First-principles data

* MoNbSi4 (space group No. 38): PET-MAD-S 1.6 (machine-learned potential) (remark: doubtful: it relaxed to a cell whose proportions differ from the given one's by over 8%; without LO-TO splitting) highest optical phonon frequency at Γ 428 cm^-1